First-principles data

the gas-phase reaction Ga(NMe2)3 + H2O → Ga(NMe2)2(OH) + HNMe2; ωB97M-V//PBE0-D3(BJ) (remark: not checked against measurements; the reactants first form a complex; the barrier from the reactants' complex may be much higher); one-step enthalpic barrier at 298 K, measured from the isolated reactants: -18.9 kJ mol⁻¹; Gibbs free energy of activation at 298 K and 1 bar (one step, relative to separated reactants): 25 kJ mol⁻¹; Gibbs free energy of activation at 500 K and 1 bar (one step, relative to separated reactants): 55 kJ mol⁻¹; Gibbs free energy of activation at 700 K and 1 bar (one step, relative to separated reactants): 85 kJ mol⁻¹